Calculated properties

BiSbTe3 (P2/m, no. 10), F replacing Te, ordered-alloy host, Wyckoff position 1e, coordinated by 2 Sb and 4 Bi (mean bond length 3.23 Å), elemental reservoirs; hybrid DFT (HSE06) (remark: an unsure finite-size correction; not checked against measurements); formation energy for E_F in the middle of the band gap: -1.93 eV; q minimizing the formation energy E_f(q) at E_F = E_g/2 above the VBM: 1 e; E_f(q = +1, E_F = E_VBM): -2.24 eV; E_f(q = -1, E_F = E_VBM): -1.28 eV
hexagonal MoTe2, Au replacing Mo, Δμ_i = 0 for all elements, relative to the elemental phases; rev-vdW-DF2 with HSE06 band edges (remark: not checked against measurements); formation energy for E_F in the middle of the band gap: 3.20 eV; q minimizing the formation energy E_f(q) at E_F = E_g/2 above the VBM: 0.00 e
ferroelectric LiTaO3 (R3c, no. 161), Ce replacing Ta, Δμ_i = 0 for all elements, relative to the elemental phases; hybrid DFT (HSE06) (remark: a hybrid suits this metal reservoir poorly; not checked against measurements); formation energy for E_F in the middle of the band gap: 0.58 eV; q minimizing the formation energy E_f(q) at E_F = E_g/2 above the VBM: -1 e; E_f(q = +3, E_F = E_VBM): -1.49 eV; E_f(q = +1, E_F = E_VBM): 0.82 eV; E_f(q = -1, E_F = E_VBM): 3.29 eV; E_f(q = -2, E_F = E_VBM): 7.43 eV
ordered Ga0.5Al0.5Sb (P-4m2, no. 115), Ba replacing Ga, ordered alloy, elemental reference states for all atomic chemical potentials; hybrid DFT (HSE06) (remark: not checked against measurements); formation energy for E_F in the middle of the band gap: 0.93 eV; q minimizing the formation energy E_f(q) at E_F = E_g/2 above the VBM: -1 e; E_f(q = 0, E_F = E_VBM): 1.13 eV; E_f(q = -1, E_F = E_VBM): 1.47 eV
B-Nb2O5, W in an interstitial position, Δμ_i = 0 for all elements, relative to the elemental phases; hybrid DFT (HSE06) (remark: a lower state may be missing; an unsure finite-size correction; the guest may have taken a host atom's site; a hybrid suits this metal reservoir poorly; not checked against measurements); formation energy for E_F in the middle of the band gap: -5.14 eV; q minimizing the formation energy E_f(q) at E_F = E_g/2 above the VBM: 6 e; E_f(q = +6, E_F = E_VBM): -17.39 eV
Ge4Se3S (P-1), Bi on Se's site, an ordered alloy, on the 2i site with 3 Ge neighbours at a mean 2.57 Å, with the pure elements as reservoirs; hybrid DFT (HSE06) (remark: not checked against measurements); formation energy for E_F in the middle of the band gap: 1.75 eV; q minimizing the formation energy E_f(q) at E_F = E_g/2 above the VBM: -1 e; E_f(q = +1, E_F = E_VBM): 1.74 eV; E_f(q = 0, E_F = E_VBM): 2.01 eV; E_f(q = -1, E_F = E_VBM): 2.48 eV
Zn2SnO4 (P4122, no. 91), W replacing Zn, at the 4a Wyckoff position, CN = 6 (O), d_avg = 2.13 Å, Δμ_i = 0 for all exchanged species, referenced to the pure elements; r2SCAN with HSE06 band edges (remark: a lower state may be missing; an unsure finite-size correction; not checked against measurements); formation energy for E_F in the middle of the band gap: -1.52 eV; q minimizing the formation energy E_f(q) at E_F = E_g/2 above the VBM: 3 e
tetragonal BaTiO3 (P4mm), Sc on Ti's site, with the pure elements as reservoirs; r2SCAN with HSE06 band edges (remark: the perfect host is probably unstable at 0 K; not checked against measurements); formation energy for E_F in the middle of the band gap: 0.35 eV; q minimizing the formation energy E_f(q) at E_F = E_g/2 above the VBM: -1 e
InAl7N8 (Cm), Pd on Al's site, an ordered alloy, on the 2a site with 4 N neighbours at a mean 1.91 Å, with the pure elements as reservoirs; r2SCAN with HSE06 band edges (remark: not checked against measurements); formation energy for E_F in the middle of the band gap: 7.04 eV; q minimizing the formation energy E_f(q) at E_F = E_g/2 above the VBM: 0.00 e
cubic Y2O3, Fe replacing Y, 8a site, 6-fold coordinated by O, average neighbour distance 2.28 Å, at the chemical potentials giving the lowest formation energy, μ_Fe = -2.75 eV and μ_Y = -8.04 eV referenced to the elements; r2SCAN with HSE06 band edges (remark: not checked against measurements); formation energy for E_F in the middle of the band gap: 1.23 eV
Al7BN8 (Cm, no. 8), Au replacing B, ordered alloy, elemental reference states for all atomic chemical potentials; r2SCAN with HSE06 band edges (remark: not converged with the cell's size; not checked against measurements); formation energy for E_F in the middle of the band gap: 4.33 eV; q minimizing the formation energy E_f(q) at E_F = E_g/2 above the VBM: -2 e
sphalerite ZnSe, Ar in an interstitial position, Δμ_i = 0 for all elements, relative to the elemental phases; rev-vdW-DF2 with HSE06 band edges (remark: a lower state may be missing; not checked against measurements); formation energy for E_F in the middle of the band gap: 3.69 eV; q minimizing the formation energy E_f(q) at E_F = E_g/2 above the VBM: 0.00 e
zinc-blende CdTe (F-43m, no. 216), Sr replacing Cd, Δμ_i = 0 for all elements, relative to the elemental phases; rev-vdW-DF2 with HSE06 band edges (remark: not checked against measurements); formation energy for E_F in the middle of the band gap: -1.53 eV; q minimizing the formation energy E_f(q) at E_F = E_g/2 above the VBM: 0.00 e
hexagonal GeO2, Cu in an interstitial position, Δμ_i = 0 for all elements, relative to the elemental phases; hybrid DFT (HSE06) (remark: a lower state may be missing; not checked against measurements); formation energy for E_F in the middle of the band gap: 0.34 eV
ordered Hf0.5Zr0.5O2 (Cmmm, no. 65), Au in an interstitial position, Δμ_i = 0 for all elements, relative to the elemental phases; hybrid DFT (HSE06) (remark: a lower state may be missing; not checked against measurements); formation energy for E_F in the middle of the band gap: 4.86 eV; q minimizing the formation energy E_f(q) at E_F = E_g/2 above the VBM: 1 e; E_f(q = +3, E_F = E_VBM): -1.49 eV; E_f(q = +1, E_F = E_VBM): 2.18 eV; E_f(q = -1, E_F = E_VBM): 9.86 eV
ordered Ga0.25Al0.75P (P-43m, no. 215), As in an interstitial position, ordered alloy, elemental reference states for all atomic chemical potentials; r2SCAN with HSE06 band edges (remark: a lower state may be missing; not checked against measurements); formation energy for E_F in the middle of the band gap: 3.73 eV; q minimizing the formation energy E_f(q) at E_F = E_g/2 above the VBM: 1 e
ordered In0.5Al0.5P (P-4m2, no. 115), Se replacing P, Δμ_i = 0 for all elements, relative to the elemental phases; hybrid DFT (HSE06) (remark: not checked against measurements); formation energy for E_F in the middle of the band gap: -0.29 eV; q minimizing the formation energy E_f(q) at E_F = E_g/2 above the VBM: 1 e; E_f(q = +1, E_F = E_VBM): -1.43 eV
ordered Mg0.5Zn0.5O (Pmc21, no. 26), Ru replacing Mg, ordered alloy, elemental reference states for all atomic chemical potentials; r2SCAN with HSE06 band edges (remark: not checked against measurements); formation energy for E_F in the middle of the band gap: 5.87 eV; q minimizing the formation energy E_f(q) at E_F = E_g/2 above the VBM: 1 e
Ta3N5 (Cmcm, no. 63), K replacing Ta, 8f site, CN = 6 (N), mean bond length 2.09 Å, with elemental-phase reservoirs; rev-vdW-DF2 with HSE06 band edges (remark: not converged with the cell's size; not checked against measurements); formation energy for E_F in the middle of the band gap: 6.79 eV; q minimizing the formation energy E_f(q) at E_F = E_g/2 above the VBM: 2 e
Ga3AlP4 (P-43m), C on P's site, an ordered alloy, with the pure elements as reservoirs; rev-vdW-DF2 with HSE06 band edges (remark: not checked against measurements); formation energy for E_F in the middle of the band gap: 1.90 eV; q minimizing the formation energy E_f(q) at E_F = E_g/2 above the VBM: -1 e
zinc-blende AlP (F-43m), interstitial Pt, with the pure elements as reservoirs; hybrid DFT (HSE06) (remark: a lower state may be missing; a hybrid suits this metal reservoir poorly; not checked against measurements); formation energy for E_F in the middle of the band gap: 1.08 eV; q minimizing the formation energy E_f(q) at E_F = E_g/2 above the VBM: 0.00 e; E_f(q = +2, E_F = E_VBM): 0.47 eV; E_f(q = +1, E_F = E_VBM): 0.58 eV; E_f(q = 0, E_F = E_VBM): 1.08 eV
zinc-blende ZnS, K in an interstitial position, Δμ_i = 0 for all elements, relative to the elemental phases; rev-vdW-DF2 with HSE06 band edges (remark: a lower state may be missing; not checked against measurements); formation energy for E_F in the middle of the band gap: 2.15 eV; q minimizing the formation energy E_f(q) at E_F = E_g/2 above the VBM: 1 e
greenockite (CdS), Pb replacing Cd, Δμ_i = 0 for all elements, relative to the elemental phases; hybrid DFT (HSE06) (remark: not checked against measurements); formation energy for E_F in the middle of the band gap: 1.25 eV; q minimizing the formation energy E_f(q) at E_F = E_g/2 above the VBM: 0.00 e; E_f(q = +2, E_F = E_VBM): -0.09 eV; E_f(q = +1, E_F = E_VBM): 0.39 eV; E_f(q = 0, E_F = E_VBM): 1.25 eV
ordered Mg0.5Zn0.5Se (P-4m2, no. 115), Ga replacing Zn, ordered alloy, elemental reference states for all atomic chemical potentials; r2SCAN+rVV10 with HSE06 band edges (remark: not checked against measurements); formation energy for E_F in the middle of the band gap: 0.30 eV; q minimizing the formation energy E_f(q) at E_F = E_g/2 above the VBM: 1 e
ordered AlSb0.5As0.5 (P-4m2, no. 115), Cl replacing As, ordered alloy, elemental reference states for all atomic chemical potentials; hybrid DFT (HSE06) (remark: not checked against measurements); formation energy for E_F in the middle of the band gap: 1.06 eV; q minimizing the formation energy E_f(q) at E_F = E_g/2 above the VBM: 2 e; E_f(q = +2, E_F = E_VBM): -0.28 eV; E_f(q = 0, E_F = E_VBM): 1.21 eV
Aurivillius-phase SrBi2Ta2O9 (Cmc21), interstitial Mn, in the growth that favours it most, with chemical potentials relative to the elements of -2.02 eV for Mn; r2SCAN with HSE06 band edges (remark: a lower state may be missing; not checked against measurements); formation energy for E_F in the middle of the band gap: -0.32 eV
rhombohedral Sb2Te3 (R-3m, no. 166), K replacing Sb, Δμ_i = 0 for all elements, relative to the elemental phases; r2SCAN+rVV10 with HSE06 band edges (remark: an unsure finite-size correction; not checked against measurements); formation energy for E_F in the middle of the band gap: -1.58 eV; q minimizing the formation energy E_f(q) at E_F = E_g/2 above the VBM: -2 e
luzonite-type Ga0.75Al0.25As, Ru in an interstitial position, ordered alloy, elemental reference states for all atomic chemical potentials; r2SCAN with HSE06 band edges (remark: a lower state may be missing; not checked against measurements); formation energy for E_F in the middle of the band gap: 2.70 eV; q minimizing the formation energy E_f(q) at E_F = E_g/2 above the VBM: 0.00 e
Ge-I, substitutional Ce dopant, Δμ_i = 0 for all elements, relative to the elemental phases; rev-vdW-DF2 with HSE06 band edges (remark: an unsure finite-size correction; not converged with the cell's size; not checked against measurements); formation energy for E_F in the middle of the band gap: 1.35 eV; q minimizing the formation energy E_f(q) at E_F = E_g/2 above the VBM: -1 e
ordered Mg0.125Zn0.875Se (F-43m, no. 216), Au in an interstitial position, ordered alloy, elemental reference states for all atomic chemical potentials; r2SCAN with HSE06 band edges (remark: a lower state may be missing; not checked against measurements); formation energy for E_F in the middle of the band gap: 1.90 eV; q minimizing the formation energy E_f(q) at E_F = E_g/2 above the VBM: 1 e
ordered In0.75Al0.25As (P-43m, no. 215), Au in an interstitial position, ordered alloy, elemental reference states for all atomic chemical potentials; rev-vdW-DF2 with HSE06 band edges (remark: a lower state may be missing; not checked against measurements); formation energy for E_F in the middle of the band gap: 1.54 eV; q minimizing the formation energy E_f(q) at E_F = E_g/2 above the VBM: 1 e
ordered In0.25Al0.75P (P-43m, no. 215), Sn replacing P, ordered alloy, elemental reference states for all atomic chemical potentials; r2SCAN with HSE06 band edges (remark: not checked against measurements); formation energy for E_F in the middle of the band gap: 3.04 eV; q minimizing the formation energy E_f(q) at E_F = E_g/2 above the VBM: -1 e